Q: What does transition-state theory on rev-vdW-DF2//r2SCAN+rVV10 give for the reaction O-SiHCl2* + H2O2 → O-SiHCl(OOH)* + HCl (co-reactant's ligand exchange; following O-H* + SiHCl3 → O-SiHCl2* + HCl; the grafted Si is bonded to one O of the surface) on α-cristobalite SiO2(101) slab with 4.9 single Si–OH groups per square nanometer of surface (A_cell = 1.63 nm²) (remark: r2SCAN+rVV10 missed its lab check on barriers; a higher saddle may lie on the way)?
A: The log10 reaction rate (s⁻¹ per free site, from the gas, 1 Torr, 100 °C) is 0.7, the log10 reaction rate (s⁻¹ per free site, from the gas, 1 Torr, 200 °C) is 0.4, the log10 reaction rate (s⁻¹ per free site, from the gas, 1 Torr, 300 °C) is 0.3, the log10 reaction rate (s⁻¹ per free site, from the gas, 1 Torr, 400 °C) is 0.1, the log10(k/s⁻¹) from the adsorbed state at 100 °C is 4.7 and the log10(k/s⁻¹) from the adsorbed state at 200 °C is 6.0.